the SiH(SiH3)2-GeH3 cluster model of SiGe at the first transition state of silicon–germanium bond scission by OH⁻ in water (3 further explicit waters, etchant at 1 mol/L, associative path; at this point: Si-O forms) was studied in ωB97M-V/SMD//B3LYP-D4, where its Si-Ge Wiberg bond order (bond to the leaving group) equals 0.88, its net atomic charge of the silicon centre from intrinsic atomic orbitals equals 0.20 e, its partial charge on the leaving germanium from intrinsic atomic orbital analysis equals 0.11 e and its Wiberg bond order of the Si–O bond being formed equals 0.14.